First-principles data

Sn7Si (P-4m2); r2SCAN; computed energy gap 0.00 eV
B2Al2NP3 (P3m1); HSE06; computed energy gap 0.48 eV
Cu3Bi intermetallic (I4/mmm); HSE06; computed energy gap 0.00 eV
La2ScInO6 (lanthanum scandium indium oxide) (P2_1/c), at 6 GPa; GW (G₀W₀@r²SCAN); computed energy gap 6.03 eV